Simulation summary

Calculations on an isolated neutral C–S atom pair (lowest electronic state found, head-on collision, by centre-of-mass energy) with scalar-relativistic r²SCAN (remark: not checked against measurements) yield a minimum internuclear distance at a collision energy of 1 eV of 1.156 angstrom, a minimum internuclear distance at a collision energy of 3 eV of 1.127 angstrom, a minimum internuclear distance at a collision energy of 10 eV of 1.050 angstrom, a minimum internuclear distance at a collision energy of 30 eV of 0.923 angstrom, a minimum internuclear distance at a collision energy of 100 eV of 0.712 angstrom and a minimum internuclear distance at a collision energy of 300 eV of 0.4827 angstrom.
With scalar-relativistic Hartree-Fock, we obtain for an isolated pair of neutral Na and Rh atoms (lowest electronic state found, head-on collision, by centre-of-mass energy) (remark: not checked against measurements) a minimum internuclear distance at a collision energy of 1000 eV of 0.4954 angstrom and a minimum internuclear distance at a collision energy of 3000 eV of 0.3268 angstrom.
With scalar-relativistic MP2, we obtain for an isolated neutral Be–Cd atom pair (lowest electronic state found, head-on collision, by centre-of-mass energy) (remark: not checked against measurements; less sure, as one determinant describes the pair poorly) a minimum internuclear distance at a collision energy of 1 eV of 2.186 angstrom and a minimum internuclear distance at a collision energy of 100 eV of 0.792 angstrom.
With scalar-relativistic r²SCAN, we obtain for an isolated neutral Mg–Ge atom pair (lowest electronic state found, head-on collision, by centre-of-mass energy) (remark: not checked against measurements) a minimum internuclear distance at a collision energy of 1 eV of 1.918 angstrom, a minimum internuclear distance at a collision energy of 3 eV of 1.769 angstrom, a minimum internuclear distance at a collision energy of 10 eV of 1.501 angstrom, a minimum internuclear distance at a collision energy of 30 eV of 1.187 angstrom, a minimum internuclear distance at a collision energy of 100 eV of 0.896 angstrom and a minimum internuclear distance at a collision energy of 300 eV of 0.679 angstrom.
With scalar-relativistic Hartree-Fock, we obtain for an isolated neutral F–Cd atom pair (lowest electronic state found, head-on collision, by centre-of-mass energy) (remark: not checked against measurements) a minimum internuclear distance at a collision energy of 1000 eV of 0.477 angstrom and a minimum internuclear distance at a collision energy of 3000 eV of 0.3105 angstrom.
Calculations on an isolated neutral H–Ti atom pair (lowest electronic state found, head-on collision, by centre-of-mass energy) with scalar-relativistic r²SCAN (remark: not checked against measurements) yield a minimum internuclear distance at a collision energy of 300 eV of 0.2785 angstrom, a minimum internuclear distance at a collision energy of 1000 eV of 0.1412 angstrom and a minimum internuclear distance at a collision energy of 3000 eV of 0.0678 angstrom.
Calculations on an isolated neutral As–Pt atom pair (lowest electronic state found, head-on collision, by centre-of-mass energy) with scalar-relativistic LDA (remark: not checked against measurements) yield a minimum internuclear distance at a collision energy of 300 eV of 0.915 angstrom, a minimum internuclear distance at a collision energy of 1000 eV of 0.679 angstrom and a minimum internuclear distance at a collision energy of 3000 eV of 0.502 angstrom.
With scalar-relativistic r²SCAN, we obtain for an isolated neutral K–Cd atom pair (lowest electronic state found, head-on collision, by centre-of-mass energy) (remark: not checked against measurements) a minimum internuclear distance at a collision energy of 1000 eV of 0.591 angstrom and a minimum internuclear distance at a collision energy of 3000 eV of 0.4005 angstrom.
Calculations on an isolated neutral Al–Pt atom pair (lowest electronic state found, head-on collision, by centre-of-mass energy) with scalar-relativistic r²SCAN (remark: not checked against measurements; lacks spin-orbit coupling, which matters here) yield a minimum internuclear distance at a collision energy of 1 eV of 1.650 angstrom, a minimum internuclear distance at a collision energy of 3 eV of 1.592 angstrom, a minimum internuclear distance at a collision energy of 10 eV of 1.461 angstrom, a minimum internuclear distance at a collision energy of 30 eV of 1.275 angstrom and a minimum internuclear distance at a collision energy of 100 eV of 1.031 angstrom.
Calculations on an isolated pair of neutral Rb atoms (lowest electronic state found, head-on collision, by centre-of-mass energy) with scalar-relativistic MP2 (remark: not checked against measurements) yield a minimum internuclear distance at a collision energy of 1000 eV of 0.630 angstrom and a minimum internuclear distance at a collision energy of 3000 eV of 0.4473 angstrom.
With scalar-relativistic CCSD(T), we obtain for an isolated neutral Ni–Nb atom pair (lowest electronic state found, head-on collision, by centre-of-mass energy) (remark: not checked against measurements; less sure, as one determinant describes the pair poorly) a minimum internuclear distance at a collision energy of 100 eV of 1.009 angstrom and a minimum internuclear distance at a collision energy of 300 eV of 0.801 angstrom.
Calculations on an isolated pair of neutral Br and Tc atoms (lowest electronic state found, head-on collision, by centre-of-mass energy) with scalar-relativistic Hartree-Fock (remark: not checked against measurements) yield a minimum internuclear distance at a collision energy of 1000 eV of 0.637 angstrom and a minimum internuclear distance at a collision energy of 3000 eV of 0.4593 angstrom.
Calculations on an isolated neutral O–Os atom pair (lowest electronic state found, head-on collision, by centre-of-mass energy) with scalar-relativistic MP2 (remark: not checked against measurements) yield a minimum internuclear distance at a collision energy of 300 eV of 0.678 angstrom, a minimum internuclear distance at a collision energy of 1000 eV of 0.4822 angstrom and a minimum internuclear distance at a collision energy of 3000 eV of 0.3279 angstrom.
With scalar-relativistic r²SCAN, we obtain for an isolated neutral Ne–Sc atom pair (lowest electronic state found, head-on collision, by centre-of-mass energy) (remark: not checked against measurements) a minimum internuclear distance at a collision energy of 1 eV of 1.897 angstrom, a minimum internuclear distance at a collision energy of 3 eV of 1.634 angstrom, a minimum internuclear distance at a collision energy of 10 eV of 1.369 angstrom, a minimum internuclear distance at a collision energy of 30 eV of 1.116 angstrom, a minimum internuclear distance at a collision energy of 100 eV of 0.811 angstrom and a minimum internuclear distance at a collision energy of 300 eV of 0.590 angstrom.
Calculations on an isolated pair of neutral Zr and Ta atoms (lowest electronic state found, head-on collision, by centre-of-mass energy) with scalar-relativistic CCSD(T) (remark: not checked against measurements; lacks spin-orbit coupling, which matters here) yield a minimum internuclear distance at a collision energy of 1 eV of 1.770 angstrom, a minimum internuclear distance at a collision energy of 3 eV of 1.708 angstrom, a minimum internuclear distance at a collision energy of 10 eV of 1.580 angstrom, a minimum internuclear distance at a collision energy of 30 eV of 1.400 angstrom and a minimum internuclear distance at a collision energy of 100 eV of 1.161 angstrom.
With scalar-relativistic ωB97M-V, we obtain for an isolated pair of neutral Co and Mo atoms (lowest electronic state found, head-on collision, by centre-of-mass energy) (remark: not checked against measurements) a minimum internuclear distance at a collision energy of 1 eV of 1.839 angstrom, a minimum internuclear distance at a collision energy of 3 eV of 1.645 angstrom, a minimum internuclear distance at a collision energy of 10 eV of 1.423 angstrom, a minimum internuclear distance at a collision energy of 30 eV of 1.228 angstrom, a minimum internuclear distance at a collision energy of 100 eV of 1.002 angstrom and a minimum internuclear distance at a collision energy of 300 eV of 0.798 angstrom.